{"compound": "rutile GeO2", "space_group": "P42/mnm", "system": "F on O's site next to N on O's site, charge +1, spin 1/2, about C2v symmetry, nucleus: Ge with 4 O at 1.81 to 1.89 Å, 1 N at 1.89 Å and 1 F at 2.07 Å, 1.89 Å from the atom with the most spin, mean of 2 alike", "method": "DD-PBE0 on HSE06 geometries", "remark": "the isotropic part lacks core polarization", "isotropic ⁷³Ge hyperfine coupling a [MHz]": 22.6, "axial ⁷³Ge hyperfine coupling b (A∥ = a + 2b) [MHz]": 0.48}
{"compound": "CH3 adsorbed on Al/Rh-terminated RhAl(110) precovered with 5.9 Al(CH3) per nm²", "system": "1.01 nm² cell", "method": "rev-vdW-DF2", "remark": "this method missed its lab check on clean surfaces; the layer rearranges into a higher form than its reference, and a lower one may exist", "adsorption energy (negative if bound) [eV]": -1.21, "change in adsorption energy from the clean surface (positive if weaker) [eV]": 0.71}
{"compound": "three-reactant thermal ALD of rhodium on the Rh(111) facet, with a [RhCl(PF3)2]2 dose, then a NH3 dose, then a H2 dose", "system": "doses: 10 Pa for 2 s then 100 Pa for 10 s then 100 Pa for 10 s, with 5 s purges", "method": "a mean-field microkinetic model on optB88-vdW//rev-vdW-DF2 (worse than guessing on published processes)", "remark": "this model missed its lab check; unlimited, CVD-like growth from an endless supply of gas, with solid Rh2P favoured; not yet steady", "net Rh growth per cycle (400 °C) [atoms/nm²]": 4.4}
{"compound": "w-aluminium nitride", "system": "N–Sc defect pair (N_i–Sc_Al), charge -1, Cs symmetry, local vibrational mode: the highest of 2", "method": "PBEsol at r2SCAN's lattice", "harmonic wavenumber [cm-1]": 1116}
{"compound": "low-density non-crystalline InGaZnO4 (mass density 5.53 g/cm³)", "system": "Ga atom (bonded to 4 O; 3.24 Å from the defect) at interstitial H (charge -1; as H on metal; nearest metals Ga at 1.5 Å, Ga at 2.7 Å, Ga at 2.8 Å, Ga at 3.2 Å and Zn at 3.3 Å)", "method": "r²SCAN", "remark": "such values missed their lab check; a learned potential made the glass; usually not the lowest form at this charge; includes a lasting rearrangement of the glass", "quadrupole coupling C_Q of ⁷¹Ga [MHz]": 16.7, "field-gradient asymmetry η": 0.29}
{"compound": "reaction Ru(Me-amd)2(CO)2* + O* → Ru(Me-amd)2(CO)* + CO2* on Ru(0001) precovered with 7.5 O per nm²", "system": "1.59 nm² cell, Me-amd: N,N'-dimethylacetamidinate", "method": "harmonic transition-state theory on RPBE//rev-vdW-DF2", "remark": "the barrier may be far too high, as the path may not begin at the reactant's lowest pose; the barrier may be too low, as DFT didn't follow the whole path; DFT didn't follow the whole path; may be too fast, as any rise to the separated fragments isn't counted", "log10 of the forward rate constant in s⁻¹ (200 °C, per site at unit coverages)": -5.5, "log10 of the forward rate constant in s⁻¹ (300 °C, per site at unit coverages)": -2.1, "log10 of the forward rate constant in s⁻¹ (400 °C, per site at unit coverages)": 0.2}
{"compound": "Ge(111):H with one H per top Ge", "system": "etch step (*Ge)GeBr3 + H(g) → *Ge• + GeHBr3(g) (H• breaking the last Ge-Ge back bond), cell area 1.25 nm²", "method": "HSE06-D3(BJ)//r2SCAN+rVV10 with a ωB97M-V cluster correction", "remark": "r2SCAN+rVV10 missed its lab check on barriers; no saddle was found; semilocal DFT tends to lower or remove radicals' barriers", "overall barrier (largest rise from any state to a later one, desorption included) [eV]": 0.55}
{"compound": "N_O in amorphous Ga-Zn oxide (Ga:Zn = 2:1)", "system": "averaged over 6 sites with 3 Ga around the substituted O", "method": "HSE06", "remark": "a learned potential made the glass; not checked against measurements, and a related check on crystals missed; a single hole may be bound too weakly", "effective correlation energy U [eV]": -0.02}
{"compound": "amorphous mixed oxide of indium, gallium and zinc in the atomic proportions 1:1:2", "system": "In atom (neighbours O at 2.05, 2.11, 2.11, 2.12 and 2.13 Å; nearest metal Zn at 2.94 Å; 5.02 Å from the defect) at an O vacancy with one H 3.4 Å away (charge 0; as H on metal; the missing O was bonded to 2 Ga and 1 Zn; the metals nearest to the vacant site are Ga at 1.3 Å, Ga at 2.0 Å, Zn at 2.6 Å, Zn at 3.1 Å and Zn at 3.4 Å)", "method": "LAK on r2SCAN geometries", "remark": "a learned potential made the glass; this form is never the stable one in HSE06", "net s spin on the atom (in its PAW sphere) [electrons]": 0.003, "net p spin on the atom (in its PAW sphere) [electrons]": 0.003, "net d spin on the atom (in its PAW sphere) [electrons]": 0.001}
{"compound": "SiO2/Si(001)", "system": "Si atom (bonded to 1 H at 1.48 Å and 3 Si at 2.33 to 2.34 Å; bonded to the added H; 1.9 Å into the Si from the interface) at P on Si's site with added H (charge 0; 3.2 Å into the Si from the interface) in a stack", "method": "HSE06 ΔSCF", "remark": "atoms' shifts narrowly missed their lab check; one small model of the interface; the frozen core made Si's shifts 12% too large in test molecules", "core-level Si 2p binding-energy shift (relative to the same atom without the defect) [eV]": -0.24}
{"compound": "Zn-Hf co-doped wurtzite GaN with 8.33% Zn and 8.33% Hf on the cation sites", "system": "(0001) layer under equibiaxial strain of -2%, one Ga40Zn4Hf4N48 special quasi-random cell, domain-wall-free polarity inversion through the h-BN-like layered structure", "method": "PBEsol", "remark": "not checked against measurements", "switching barrier [meV per formula unit]": 529.1, "energy of the reversed state relative to the start, with the dopants left in place [meV per formula unit]": 2.2, "spontaneous polarization (half the charge switched along c) [μC/cm²]": 136.5}
{"compound": "amorphous In-Ga oxide (In:Ga = 1:5)", "system": "O atom (of a hydroxyl; neighbours Ga at 1.90 Å (which has 4 O), In at 2.27 Å (6 O), In at 2.35 Å (6 O); H at 0.972 Å; 0.97 Å from the defect) at interstitial H (charge +1; as a hydroxyl; nearest metals Ga at 2.3 Å, In at 2.6 Å, Ga at 2.7 Å, In at 2.9 Å and In at 2.9 Å), 1 eV broadening, energy scale calibrated to ZnO's measured peak", "method": "r2SCAN with a full core hole", "remark": "such values missed their lab check; a learned potential made the glass", "onset of the O K-edge absorption (where the cross-section reaches 0.25 Mb) [eV]": 534.04, "centroid of the O K-edge absorption (over 528 to 548 eV) [eV]": 539.56, "peak energy of the O K-edge absorption (1st of 4 peaks) [eV]": 535.6, "peak energy of the O K-edge absorption (2nd of 4 peaks) [eV]": 539.4, "peak energy of the O K-edge absorption (3rd of 4 peaks) [eV]": 541.2, "peak energy of the O K-edge absorption (4th of 4 peaks) [eV]": 546.0}